Computed values

Q: What does DFT (r2SCAN) give for Ba2TiIrO6 (Fm-3m)?
A: The log moment slope with log volume is 0.28 and the hydrostatic bulk modulus is 187 GPa.

Q: What does DFT (r2SCAN) give for the Mn-Al compound Mn2Al5 (C2/m, #12)?
A: The log moment slope with log volume is 1.42 and the hydrostatic bulk modulus is 89.4 GPa.

Task: estimate the DFT (r2SCAN) result for NdFeSi (neodymium iron silicide) (P4/nmm, #129) (remark: 4f moments left out).
Answer: log moment slope with log volume 0.80 and hydrostatic bulk modulus 78.0 GPa

Q: What does DFT (r2SCAN) give for Ni7Pt3 (C2/m)?
A: The log moment slope with log volume is 0.74 and the hydrostatic bulk modulus is 224 GPa.

Q: What does DFT (r2SCAN) give for the La-Cr-Al compound LaCr4Al8 (I4/mmm, #139)?
A: The log moment slope with log volume is 0.88 and the hydrostatic bulk modulus is 92.2 GPa.

Task: estimate the DFT (r2SCAN) result for Ba4Mg (I4/mmm).
Answer: log moment slope with log volume -0.07 and hydrostatic bulk modulus 10.2 GPa

Q: What does DFT (r2SCAN) give for the Ti-W-Fe compound TiW3Fe8 (P3m1, #156)?
A: The log moment slope with log volume is 1.18 and the hydrostatic bulk modulus is 199 GPa.

Q: What does DFT (r2SCAN) give for iron trialuminide (Cmcm, #63)?
A: The log moment slope with log volume is 2.66 and the hydrostatic bulk modulus is 109 GPa.

Q: What does DFT (r2SCAN) give for Nb3Co4B7 (niobium cobalt boride) (Cmcm, #63)?
A: The log moment slope with log volume is 5.23 and the hydrostatic bulk modulus is 296 GPa.

Task: estimate the DFT (r2SCAN) result for the Zr-Fe-Ru-Sn compound ZrFeRuSn (F-43m, #216).
Answer: log moment slope with log volume 1.92 and hydrostatic bulk modulus 150 GPa

Task: estimate the DFT (r2SCAN) result for the W-Fe-Al compound WFe14Al (P4/mmm, #123).
Answer: log moment slope with log volume 0.76 and hydrostatic bulk modulus 174 GPa

Task: estimate the r2SCAN+rVV10 result for As3IrLa8Te4 (R-3m, #166).
Answer: log moment slope with log volume 2.89 and hydrostatic bulk modulus 61.9 GPa

Task: estimate the DFT (r2SCAN) result for La2FeCo3Si4 (lanthanum iron cobalt silicide) (P-4m2, #115).
Answer: log moment slope with log volume 2.53 and hydrostatic bulk modulus 104 GPa

Q: What does DFT (r2SCAN) give for TiTaSb (titanium tantalum antimonide) (I4/mmm, #139)?
A: The log moment slope with log volume is 8.41 and the hydrostatic bulk modulus is 117 GPa.

Q: What does DFT (r2SCAN) give for SbSc6Te2 (Pnma, #62)?
A: The log moment slope with log volume is 0.51 and the hydrostatic bulk modulus is 73.0 GPa.

Task: estimate the DFT (r2SCAN) result for ZrNbFe (Amm2).
Answer: log moment slope with log volume 1.96 and hydrostatic bulk modulus 131 GPa